DFT results

BaNiCo2Cl8 [P-3]; HSE06; max. abs. magnetic moment per Co atom (within atomic spheres): 2.59 Bohr magnetons; max. abs. magnetic moment per Ni atom (within atomic spheres): 1.67 Bohr magnetons